elemental ruthenium [P63/mmc, No. 194], freestanding (10-10) thin film (t = 0.7 nm), [1-210] transport at 300 K, ordered fluorine adlayer of 8.7 atoms per nm² on top of a slab of 6 atomic layers, each face cut at a plane of ruthenium 0.78 Å above the next plane by PBEsol on rescaled r²SCAN geometries (remark: not checked against measurements; functionals differ widely on its moments) => ballistic conductance per width (Fermi level shifted by -0.2 eV) 12.3 G₀/nm, ballistic conductance per width (Fermi level shifted by -0.1 eV) 12.6 G₀/nm, ballistic conductance per width (Fermi level shifted by +0.1 eV) 12.6 G₀/nm, ballistic conductance per width (Fermi level shifted by +0.2 eV) 11.3 G₀/nm
single interstitial La atom in a-Si3N4, charge +1, Fermi level at the gap centre, ⟨lowest-energy site⟩ averaged over the simulation cells by r²SCAN+rVV10 on r²SCAN geometries (remark: not checked against measurements; a learned potential made the glass; the guest binds to a flaw of the glass in some cells) => solution energy (against bulk La) -2.41 eV, solution energy (against a free La atom) -6.63 eV
otherwise clean Si(001)-2×1 with one P atom in the nearest top site of the same kind that isn't bonded to the site, reaction PH2* → PH* + H* (decomposition of an adsorbed fragment; the group's H moves to a surface Si atom that is two bonds from its site, and its P atom bonds to a surface Si atom that is bonded to its site) at the two atoms of one dimer (Si-PH2 and Si-H), surface cell area 2.36 nm² by r²SCAN+rVV10 (remark: a bare dimer is flat rather than buckled in some state; its electronic state is in doubt) => zero-point correction to the reaction energy 0.00 eV
MnP-type PdSi [Pnma], (110) top surface, current along [001], single crystal with fully diffuse surfaces by r²SCAN + a Boltzmann size-effect model (remark: not checked against measurements; its bulk resistivity comes from a calculation that missed its lab check) => thin-film resistivity at 295 K (5 nm thick) 27.1 μΩ cm, thin-film resistivity at 295 K (10 nm thick) 22.3 μΩ cm, thin-film resistivity at 295 K (20 nm thick) 19.5 μΩ cm
5-layer stack of BN in Ab Bc Ab Ca Ac stacking, anion positions in capital letters, lowest atomic plane first by optB86b-vdW (remark: not checked against measurements) => mean electrostatic potential at layer 2's atoms minus layer 1's (from the bottom) 156.9 mV, mean electrostatic potential at layer 3's atoms minus layer 2's (from the bottom) -138.7 mV, mean electrostatic potential at layer 4's atoms minus layer 3's (from the bottom) -143.8 mV, mean electrostatic potential at layer 5's atoms minus layer 4's (from the bottom) -26.0 mV
CO* on Ni/Si-terminated NiSi(111) by r²SCAN+rVV10//rev-vdW-DF2 (remark: the same calculation in rev-vdW-DF2 missed its lab check on binding energies) => harmonic free energy of adsorption at 10 Pa (200 °C) 0.09 eV, harmonic free energy of adsorption at 10 Pa (300 °C) 0.33 eV, harmonic free energy of adsorption at 10 Pa (400 °C) 0.56 eV
InGaZnO4 (amorphous, quench rate = 3 K/ps), Zn atom (bonded to 4 O at 1.91 to 1.98 Å), sample 3, generated by quenching, no defect introduced by LAK on r²SCAN geometries (remark: such values missed their lab check; a learned potential made the glass) => quadrupole coupling C_Q of ⁶⁷Zn -17.4 MHz
gas-phase reaction NiCl2(PMe3)2 → NiCl2(PMe3) + PMe3 by a collision-limit estimate on ωB97M(2)//PBE0-D3(BJ) (remark: not checked against measurements; far from the other functionals; a ground state's spin is unsure) => log10 of an upper bound on the high-pressure rate constant in s⁻¹ (200 °C) -3.5, log10 of an upper bound on the high-pressure rate constant in s⁻¹ (300 °C) 0.7, log10 of an upper bound on the high-pressure rate constant in s⁻¹ (400 °C) 3.6
(111)-oriented silicon passivated with one hydrogen atom on each topmost atom, ordered monolayer of the alkene C13H26 (Si-H* + R-CH=CH2 → Si-CH2CH2R*, R = undecyl) by rev-vdW-DF2 (remark: this kind of calculation missed its lab check) => packing density with the lowest energy per molecule (out of 3.13, 3.91 and 5.21) 3.91 molecules/nm²
reaction Mo((CH3)3CN)2(N(CH3)2)2* → Mo((CH3)3CN)2(CH3NCH2)(N(CH3)2)* + H* on Mo(110) precovered with 24.0 B per nm², 1.75 nm² surface supercell by r²SCAN+rVV10//rev-vdW-DF2 (remark: this method puts whole depositions too far uphill; the search may have missed a lower arrangement of the layer) => reaction energy (each species adsorbed separately) -0.28 eV
aqueous cleavage of the Si-Si bond of SiH-Si under the dimer of a nine-atom cage cut from Si(100) and capped with H (a cluster model of silicon) by water, 3 additional explicit water molecules, pure water, direct pathway without an adduct by B3LYP-D4/C-PCM (remark: this method missed its lab check) => Gibbs energy rise at 25 °C (between the two points that set ωB97M-V's barrier) 143.1 kJ/mol
ligand-dissociation step Ni(CH3NC(CH3)NCH2)* ⟶ Ni* + CH3NC(CH3)NCH2* at the Ni(111) surface by harmonic transition-state theory on rev-vdW-DF2 (remark: this method missed its lab check on barriers) => log10 of the forward rate constant in s⁻¹ (200 °C) 7.9, log10 of the forward rate constant in s⁻¹ (300 °C) 8.7, log10 of the forward rate constant in s⁻¹ (400 °C) 9.2, log10 of the backward rate constant in s⁻¹ (300 °C, per site at unit coverages) 10.5
amorphous SiO2 with 4.1 OH/nm², reaction O-H* + Ru(dmpd)2 → O-Ru(dmpd)* + Hdmpd (Ru(dmpd)2 = bis(2,4-dimethylpentadienyl)ruthenium), surface cell area 1.45 nm², p = 10 Pa by transition-state theory on HSE06-D3(BJ)//r²SCAN+rVV10 (remark: r2SCAN+rVV10 missed its lab check on sticking probabilities; a higher saddle may lie on the way; a lower path may exist; one patch of a glass that a learned potential made; the saddle may be that of another motion; the slab has a lower form) => Arrhenius activation energy of the reaction from the adsorbed state (250 °C) 1.54 eV, log10 of the rate constant of the reaction from the adsorbed state in s⁻¹ (250 °C) -2.3, log10 of the reverse rate constant in s⁻¹ (250 °C) 4.9, log10 of the reaction probability per collision (250 °C) -8.3
a-Si2N2O (NH2: 1.7 nm⁻², OH: 3.4 nm⁻², NH: 3.4 nm⁻²), Mo(CO)6 adsorbed, 1.18 nm² surface unit cell by transition-state theory on optB88-vdW//r²SCAN+rVV10 (remark: not checked against measurements; one patch of a glass that a learned potential made; the slab has a lower form) => Arrhenius activation energy of molecular desorption (250 °C) 0.63 eV, log10 of the rate constant of molecular desorption in s⁻¹ (150 °C) 9.4, log10 of the rate constant of molecular desorption in s⁻¹ (250 °C) 10.8, log10 of the rate constant of molecular desorption in s⁻¹ (350 °C) 11.8, log10 of the rate constant of molecular desorption in s⁻¹ (450 °C) 12.5
the reaction CH3N(CH2)CH3* → CH3N(CH)CH3* + H* on Al/Rh-terminated RhAl(110) by RPBE//rev-vdW-DF2 (remark: not checked against measurements) => reaction energy (each species adsorbed separately) -0.10 eV
free pair of neutral beryllium and potassium atoms, lowest electronic state found, unrestricted calculation by scalar-relativistic r²SCAN => net number of unpaired spins (0.3 Å apart) 3, net number of unpaired spins (0.35 Å apart) 3, net number of unpaired spins (0.4 Å apart) 3, net number of unpaired spins (0.45 Å apart) 3, net number of unpaired spins (0.5 Å apart) 3, net number of unpaired spins (0.6 Å apart) 3
bare W(110), reaction HfCl4 → HfCl3* + Cl* at a full inhibitor layer of butyltrihydroxysilane (bound by Si(nBu)(OH)3 → SiC4H11O3* + ½ H2; 5.4 per nm²), 1.48 nm² cell by optB88-vdW//r²SCAN+rVV10 (remark: not checked against measurements; the inhibitors move aside, over an unknown barrier; the top may be a constrained point on the way into the layer) => transition-state energy (relative to the separated reactants) 2.92 eV, shift of the transition-state energy by the inhibitor (inhibited less uninhibited surface, each at its best site) 5.36 eV
free pair of neutral helium and selenium atoms, lowest state found, impact parameter b = 0, vs. E_cm by scalar-relativistic MP2 (remark: not checked against measurements) => distance of closest approach (at 1000 eV) 0.2336 Å, distance of closest approach (at 3000 eV) 0.1336 Å
amorphous TiO2 with 4.1 OH/nm², reaction Mo(cht)(CO)3 → Mo(cht)(CO)2* + CO (Mo(cht)(CO)3 = tricarbonyl(cycloheptatriene)molybdenum), surface cell area 1.46 nm², p = 10 Pa by transition-state theory on r²SCAN+rVV10 (remark: this method missed its lab check on sticking probabilities; one patch of a glass that a learned potential made; with estimated vibrations) => log10 of the net rate per site in s⁻¹, ignoring competing reactions (150 °C) -8.5, log10 of the net rate per site in s⁻¹, ignoring competing reactions (250 °C) -7.2, log10 of the net rate per site in s⁻¹, ignoring competing reactions (350 °C) -6.3, log10 of the net rate per site in s⁻¹, ignoring competing reactions (450 °C) -5.7
anatase (TiO2)_8 containing 4 substitutional Zr at Ti positions, one SQS supercell relaxed to zero stress, P21 symmetry, parent anatase axes, a ≤ b by GGA-PBEsol (remark: not checked against measurements; functionals disagree on how polar it is; includes local shifts around the defects) => mean polar displacement of Ti along a 0.031 Å, mean polar displacement of Ti along b 0.031 Å, mean polar displacement of Ti along c 0.000 Å
Cl at the Σ3 (111)[1-10] symmetric tilt grain boundary in fcc Cu, one solute atom per 0.66 nm² by r2SCAN meta-GGA (remark: only its sign was checked against measurements) => Rice-Wang change in the work of separation per solute atom (negative if embrittling) (solute at its most stable site on either fracture surface) -3.82 eV, change in the work of separation per area (solute at its most stable site on either fracture surface) -0.92 J/m²
β-Si3N4(0001) with 6.0 × 10¹⁴ cm⁻² OH and 6.0 × 10¹⁴ cm⁻² NH, reaction O-H* + Ru(dmpd)2 → O-Ru(dmpd)* + Hdmpd (Ru(dmpd)2 = bis(2,4-dimethylpentadienyl)ruthenium), surface cell area 1.50 nm², p = 10 Pa by transition-state theory on optB88-vdW//r²SCAN+rVV10 (remark: r2SCAN+rVV10 missed its lab check on sticking probabilities; a lower path may exist; the saddle may be that of another motion; the slab has a lower form) => log10 of the net rate per site in s⁻¹, ignoring competing reactions (150 °C) -2.5, log10 of the net rate per site in s⁻¹, ignoring competing reactions (250 °C) -1.1, log10 of the net rate per site in s⁻¹, ignoring competing reactions (350 °C) -0.8, log10 of the net rate per site in s⁻¹, ignoring competing reactions (450 °C) -0.8
HfI3 + SiH3I abstraction channel of the gas-phase HfI4 + SiH3 reaction by PBE0-D3(BJ)//ωB97X-D3(BJ) (remark: the same calculation in ωB97M-V missed its lab check on activation energies; the saddle lies below the separated products; a lower saddle may exist; strong spin-orbit coupling is left out) => activation enthalpy at 298 K (from separated reactants, doublet path) 26.4 kJ/mol
reaction of the OH⁻ anion with Ga(OH)2(H2O)–AsH2 (model compound for GaAs) that cleaves the Ga–As linkage in water, 3 further explicit waters, etchant at 1 mol/L, an alternative to the lowest path found, hydrolysis by LC-ωPBE-D3(BJ)/SMD//B3LYP-D4 (remark: this method missed its lab check; the metal has fewer neighbors than in many solids, so may react far more easily than its film; the metal may hold too few waters; ωB97M-V's barriers on metals are below measured ones) => Gibbs energy barrier at 25 °C (largest rise from the reactants or any minimum reached first) 101.1 kJ/mol
the reaction AlI2* → AlI* + I* on Al-terminated θ-CuAl2(001) by r²SCAN+rVV10//rev-vdW-DF2 (remark: this method puts whole depositions too far uphill) => reaction energy (each species adsorbed separately) 0.10 eV
gaseous Zn(SiH3)2, name: bis(silyl)zinc by binary-encounter-Bethe (BEB) theory on Hartree-Fock orbitals with an ωB97M-V threshold (remark: not checked against measurements) => electron-impact ionization rate coefficient (Maxwellian electrons, kT = 2 eV) 5.1e-16 m³/s, electron-impact ionization rate coefficient (Maxwellian electrons, kT = 3 eV) 3.7e-15 m³/s, electron-impact ionization rate coefficient (Maxwellian electrons, kT = 5 eV) 2.1e-14 m³/s, electron-impact ionization rate coefficient (Maxwellian electrons, kT = 10 eV) 9.9e-14 m³/s
CH3NCH2(ads) on the mixed Mo–Si termination of tetragonal MoSi2(110) by detailed balance with unit sticking on optB88-vdW//rev-vdW-DF2 (remark: the same calculation in rev-vdW-DF2 missed its lab check on binding energies) => log10 of the desorption rate constant in s⁻¹ (200 °C) -3.3, log10 of the desorption rate constant in s⁻¹ (300 °C) 0.4, log10 of the desorption rate constant in s⁻¹ (400 °C) 3.0
SiHF3 adsorbed on Ni-terminated δ-Ni2Si(100) (axes b < a < c) by rev-vdW-DF2 (remark: this method missed its lab check; some starts fell apart, so it may be short-lived) => adsorption energy (negative if bound) -1.04 eV, formation energy (against HF(g), SiH4(g) and H2(g)) -4.95 eV
wurtzite AlN alloyed with Mg and Ge at 4.17% and 4.17% of the cation sites, respectively, fully relaxed, single Al44Mg2Ge2N48 SQS by HSE06 hybrid DFT (remark: the same calculation in r2SCAN+rVV10 missed its lab check) => optical permittivity perpendicular to c 4.17, optical permittivity along c 4.35
C [Fd-3m], Mg on C's site next to N on C's site, charge +1, C3v symmetry, atom: the defect's N, with 3 C and 1 Mg as neighbours by PBEsol at r²SCAN's lattice => single-atom (Einstein) wavenumber (stiffest axis, with all other atoms held) 941 cm-1
reaction RhCp(CO)2* → Rh(CO)2* + (Cp)* on Rh(111) precovered with 3.8 NH per nm², 1.57 nm² surface supercell by rev-vdW-DF2 (remark: this method missed its lab check on clean surfaces' barriers; DFT didn't follow the whole path; the clean surface's value is doubtful; it binds differently on the clean surface) => energy of the transition state less that on the clean surface, both relative to the gas 0.34 eV
the gas-phase dissociation SeO2(OH)⁻ → SeO2 + OH⁻ by ωB97M-V//ωB97X-D3(BJ) (remark: not checked against measurements) => dissociation energy at 0 K 3.27 eV